Computed values

## surface step AlH3Cl* + NiCl* → AlH2Cl* + NiHCl* on the aluminum-terminated (10-11) face of Ni2Al3
rev-vdW-DF2 results
remark: this method missed its lab check
energy barrier measured from the isolated adsorbed reactants: 0.57 eV

## alpha-quartz O2Si, Li(i)-C(O), total spin moment of 0 μB in the +3 charge state and 1 μB in the +2 charge state
HISS results
remark: the same atoms are lower as another defect; one charge is never the lowest (negative U); the pair isn't bound at some charges; an unsure charge correction; such barriers missed their lab check, and real ones can be far lower
height of the crossing point above the initial-state minimum in the configuration coordinate diagram, hole capture at q = +2: 0.04 eV
Marcus barrier height for hole trapping at the defect with charge +2: 0.03 eV

## gas-phase metathesis of Ta(CH3)3Cl2 with SiH3N(CH3)2 to form Ta(N(CH3)2)(CH3)3Cl and SiH3Cl
transition-state theory with Eckart tunneling on r2SCAN-D4//ωB97X-D3(BJ) results
remark: not checked against measurements
log10 of the bimolecular rate constant in cm³/(molecule·s) at 100 °C (high-pressure limit): -28.0
log10 of the bimolecular rate constant in cm³/(molecule·s) at 200 °C (high-pressure limit): -25.5
log10 of the bimolecular rate constant in cm³/(molecule·s) at 300 °C (high-pressure limit): -23.9
log10 of the bimolecular rate constant in cm³/(molecule·s) at 400 °C (high-pressure limit): -22.7

## reaction of WO(CH3O)F3 with CH3OH to form WO(CH3O)2F2 and HF in the gas phase
ωB97X-D3(BJ) results
entropy of the singlet transition state relative to the separated reactants at 298 K and 1 bar: -183.6 J/(mol K)
ZPE correction to the singlet barrier height measured from the isolated reactants: -2.9 kJ mol⁻¹

## amorphous In-Ga-O with In:Ga = 1:5, Ga atom (bonded to 4 O; 2.06 Å from the defect) at an O vacancy holding one H (charge +1; as H on metal; the missing O was bonded to 1 In and 2 Ga; nearest metals Ga at 1.9 Å, Ga at 2.1 Å, In at 2.2 Å, Ga at 3.6 Å and Ga at 3.6 Å)
r2SCAN results
remark: such values missed their lab check; a learned potential made the glass; the sign means little, as η is near 1
⁷¹Ga quadrupolar coupling constant C_Q: -23.1 MHz
quadrupolar asymmetry: 0.96

## polar orthorhombic (Pca21) HfO2 with Ce on 12.5% of the cation sites, (001) film at +2% biaxial strain, one quasi-random Hf28Ce4O64 cell, uniform polarization reversal through the tetragonal structure
HSE06 on r2SCAN+rVV10 geometries results
remark: the tetragonal structure is distorted
calculated energy gap (at the transition state): 3.9 eV

## extra Zn atom in borophosphosilicate glass at a 3:2:14 ratio of B to P to Si, q = 0 e, averaged over the simulation cells
r2SCAN results
remark: not checked against measurements; the glass is a bond-switching model
barrier to diffuse 10 Å from its lowest-energy site: 2.07 eV

## Ge(110), with one H on each top Ge atom, etch step (*Ge)(*GeH)2GeH + H2(g) → (*GeH)2GeH2 + *GeH (H2 breaking the Ge-Ge back bond), 1.36 nm² cell
rev-vdW-DF2//r2SCAN+rVV10 results
remark: not checked against measurements
adsorption energy E_ads before reaction (negative = exothermic): -0.04 eV
ΔE_rxn from isolated reactants to product: 0.61 eV